Computed values

- Hf2Si2O5N2 glass, reaction Hf-O + H2O → Hf-OH + H-O of one molecule with one Hf-O bond, at one 1.96 Å bond picked for a low product, with the attacked Hf bonded to 6 O, and the leaving O to 2 Hf at an angle of 147° to the bond, with the molecule beside it, before it reacts: r2SCAN+rVV10 (remark: a learned potential made the glass; other bonds change too) r(Hf_attacked–O_leaving) 1.97 Å, distance of the molecule's oxygen atom from the attacked hafnium atom 2.46 Å, r(O_mol···H_transferred) 0.99 Å, internuclear distance r from the migrating H to the leaving-group O 3.75 Å
- CH3C(C)CCH2(a) → CH3CC(a) + CH2C(a) on the ruthenium (0001) surface: RPBE//rev-vdW-DF2 (remark: not checked against measurements) reaction energy relative to isolated adsorbed species, without coadsorbate interactions -0.22 eV
- [Hg(NH2OH)(H2O)5]²⁺(aq), octahedral, singlet, ligand bound by 1 amine N, protonated at O on N; ligand, in any protonation state: hydroxylamine: B3LYP-D4/C-PCM with 12 explicit outer waters mean Hg–N_amine distance 2.242 Å, mean Hg–O(H2O) bond length 2.512 Å, number of solute–H···OH₂ hydrogen bonds to the outer waters 11, nHB accepted from outer-shell waters 4
- one Zr atom on free-standing monolayer h-BN with a divacancy: r2SCAN+rVV10 (remark: not checked against measurements; an electronic state is unsure; leaving the opening costs more) energy barrier for passing through the monolayer from the landing site 1.37 eV
- breaking of the Si-O bond in a cluster model of SiO2, Si(OH)2F-OSiH3, on reaction with HCl in the aqueous phase, 3 more waters included explicitly, 1 mol dm⁻³ etchant with its components already associated, proceeds associatively, not by the lowest path found: ωB97M-V/SMD//B3LYP-D4 (remark: this method missed its lab check) maximum Gibbs energy rise from the reactants or any minimum to a later transition state at 25 °C 87.9 kJ mol⁻¹
- gas-phase negative ion formation via e⁻ + OsH3 → OsH2⁻ + H: PBE0-D3(BJ)//ωB97X-D3(BJ) (remark: not checked against measurements) thermodynamic energy threshold E_thr at 0 K 1.67 eV
- [TiO(C2O4)(OH)2]²⁻ dianion in the aqueous phase, distorted square pyramidal, singlet, ligand bound by 2 carboxyl O; ligand, in any protonation state: oxalate: B3LYP-D4/C-PCM with no outer waters highest harmonic vibrational frequency 3819 cm-1
- bare C54-phase TiSi2(001), reaction [C5H7O2]* + Ru(tmm)(CO)3 → [C5H7O2]Ru(tmm)(CO)2* + CO (Ru(tmm)(CO)3 = tricarbonyl(trimethylenemethane)ruthenium) at a full inhibitor layer of acetylacetone (enol) (bound by Hacac → C5H7O2* + H*; 2.6 per nm²), less one molecule per cell,, 1.57 nm² periodic slab model: r2SCAN+rVV10 (remark: not checked against measurements; the slab has a lower form; the top may be a constrained point on the way into the layer) transition-state energy referenced to the reactants at infinite separation 0.24 eV
- amorphous In-Ga-Zn-O (In:Ga:Zn = 2:1:3), Zn atom (bonded to 5 O; 3.68 Å from the defect) at an O vacancy (charge +2; the missing O was bonded to 1 In, 1 Ga and 2 Zn; nearest metals Zn at 2.1 Å, Zn at 2.2 Å, In at 2.4 Å, Ga at 2.5 Å and In at 3.0 Å): r²SCAN (remark: such values missed their lab check; a learned potential made the glass) QCC C_Q for Zn-67 14.2 MHz, asymmetry parameter η of the electric field gradient tensor 0.26
- the gas-phase dissociative electron attachment e⁻ + SiF3(StBu) → SiF3⁻ + StBu: B2GP-PLYP-D3(BJ)//ωB97X-D3(BJ) (remark: not checked against measurements) thermodynamic energy threshold E_thr at 0 K 1.70 eV
- SiO2 glass with six Si atoms per OH group (represented by Si36O75H6), one HF molecule, guest in the most stable position of one cell, its centre 2.38 Å from the nearest atom of the empty glass, nearest guest–host pair H–O at 1.56 Å: PBE0-D3(BJ) on r2SCAN+rVV10 geometries (remark: not checked against measurements; the glass is a bond-switching model) gas insertion energy E_ins (w.r.t. the free gas, negative for binding) -0.69 eV
- non-crystalline Al2O3 with 7.2 surface OH groups per square nanometer, dimethylbis(methylcyclopentadienyl)hafnium adsorbed, 2.22 nm² periodic slab model: ωB97M-V//r2SCAN+rVV10 (remark: not checked against measurements; includes a surface proton's move; one patch of a glass that a learned potential made; the slab has a lower form) adsorption energy for molecular (undissociated) adsorption, negative if favorable -1.13 eV